Calculated properties

[r2SCAN] A15 V₃Al, Bi at the Al position, 1 in 8 (remark: doubtful): ΔE_sub = 1.06 eV
[LDA] triclinic Co2Ti5 (P-1), Ta_Ti defect (12-fold site), sublattice concentration 1/20: density of electronic states g(E) within roughly 0.4 eV on either side of the Fermi level = 1.138 states/eV per atom
[r2SCAN] tetragonal Rh5FeMg4 (P4/mmm): magnetic moment per atom = 0.46 μ_B/atom
[HSE06] wurtzite CdSe (P63mc): lattice parameter along the a axis = 4.348 Å, c = 7.088 Å [experimental value: a = 4.298, c = 7.015 Å (wurtzite, 298 K)]
[MACE-MPA-0 (machine-learned potential)] tetragonal CoCaF4 (I4_1/a), (001) facet, 5.5 Å thick film: γ_surf = 0.43 J m-2
[PBEsol] hexagonal Sn2Zn3Au2 (P6_3/mmc), Au_i^{×} defect, 42 atoms per supercell (remark: doubtful: a label or description may not fit the structure that was computed): density of electronic states g(E) within roughly 0.4 eV on either side of the Fermi level = 0.316 states/eV per atom
[PET-MAD-S 1.6 (machine-learned potential)] tetragonal zinc tin antimonide (ZnSnSb2) (I-42d): mean atomic volume = 31.4 Å³ per atom
[HSE06] β-plumbous oxide (Pbcm), Re_Pb defect, sublattice concentration 1/16: calculated energy gap between occupied and unoccupied states = 0.351 eV, total magnetic moment per cell = 1 μ_B, largest atomic spin magnetic moment = 0.073 μ_B
[HSEsol] Co2IrHf2, (100)-oriented film, with a thickness of about 10 Å, orientation given in the ordered crystal's own axes: density of electronic states g(E) within roughly 0.2 eV on either side of the Fermi level = 0.447 states/eV per atom, spin polarization near the Fermi level = 15.85 %, largest atomic spin magnetic moment = 2.099 μ_B
[PBEsol] rhombohedral Pt5NiAl9 (R3): bulk modulus K = 161 GPa
[HSE06] LaSc2Ni (P4/mmm): density of electronic states g(E) within roughly 0.4 eV on either side of the Fermi level = 0.864 states/eV per atom
[r2SCAN] monoclinic Zn5Pd6Fe (C2/m), (100) facet, 6.5 Å thick film: γ_surf = 1.32 J m-2
[r2SCAN] monoclinic Sn2Rh3Sc2 (Cm): lattice parameter along the a axis = 7.782 Å, b-axis length = 4.494 Å, c = 7.728 Å, D_calc = 8.294 g cm⁻³, mean distance to the closest neighbouring atom = 2.718 Å, average nearest-neighbor distance around Rh (CN = 11) = 2.860 Å
[HSE12] monoclinic Ti2Hf3S5Se5 (Cm), nanosheet, 1 ML: electron affinity (EA) = 5.09 eV
[HSE06] SnSSe, neutral Sn vacancy (next to 4 S and 2 Se) in a sheet, 24-atom cell: electron affinity (EA) = 4.99 eV
[HSE06] monoclinic TiInTlF6 (Cm): lattice parameter along the a axis = 9.891 Å, b-axis length = 6.411 Å, c = 5.104 Å